When FePtAuNi [Pmmm] (at 8 GPa) is calculated with DFT (PBE), the net magnetization is 0.0 μB per atom.

When InYAl₂N₄ [Pm] is calculated with mBJ, the CBM effective mass is 0.29 m₀.

When cubic perovskite SrTaO₃ [Pm-3m] is calculated with SCAN (remark: doubtful), the mean density of states in a window of roughly ±0.2 eV centred on E_F is 0.224 states/eV per atom.

We ran LDA (VWN) on WNb₂C₃ [P-3m1] (at 10 GPa) and found that its mean density of states in a window of roughly ±0.2 eV centred on E_F is 0.399 states/eV per atom.

When a nanosheet of SnSb₂Te₄ is calculated with DFT (r2SCAN), the E_vac − E_VBM is 4.9 eV.

When BaPbHf2O6 [P4/mmm] is calculated with DFT (PBE) (remark: doubtful), the heat of formation is -2.9 eV/atom.

When ordered Hf₀.₂₅Ti₀.₇₅N [Cmmm] (+1% biaxial strain in the (100) plane) is calculated with DFT (r2SCAN), the V/N is 10 Å³ per atom.

When a nanosheet of NaBiCl₄ (+2% biaxial strain in its plane) is calculated with LAK, the E_vac − E_VBM is 7.9 eV.

We ran DFT (r2SCAN) on a sheet of GeIn2Te4 (-0.75% biaxial strain in its plane) and found that its workfunction is 5.3 eV.

When KHF₂ [I4/mcm] (+1.5% uniaxial strain along [100]) is calculated with DFT (LDA), the CBM effective mass is 0.56 m₀.

When Sn₃Ge₄C [P3m1] (-2.25% biaxial strain in the (10-10) plane, other dimensions held) is calculated with DFT (PBE), the mean nearest-neighbour distance is 2.382 Å, the d_min(Ge–first shell) is 2.018 Å and the d_max from Ge to its first coordination shell is 2.637 Å.

We ran DFT (LDA) on Ba₂AlTaO₆ [Fm-3m] (started as Fm-3m) and found that its G_H is 112.7 GPa, its E_VRH is 282.5 GPa, its single-crystal elastic constant C11 is 301.4 GPa, its single-crystal elastic constant C12 is 136.0 GPa and its single-crystal elastic constant C44 is 138.6 GPa.